First-principles data

- MnHfF6 (Fm-3m), neutral Mn vacancy (VMn), 32-atom supercell, referenced to the pure elements: DFT (r2SCAN) (remark: doubtful) defect formation energy 8.06 eV